DFT results

## BaPdAs [P63/mmc, hexagonal]
r²SCAN+rVV10 results
real permittivity ε′ at 633 nm: 3.8
dielectric loss factor ε″ at 633 nm wavelength: 8.8